Calculated properties

compound & symmetry & method & remark & result \\
\hline
NbTi3 & I4/mmm & LAK & doubtful: it includes the strain energy of another functional's geometry & ΔEf 0.11 eV atom⁻¹ \\
ZnLa2N2 & I4/mmm & PET-MAD-S 1.6 (machine-learned potential) & - & lowest zone-center optical phonon frequency (negative if imaginary) 113.1 cm^-1 \\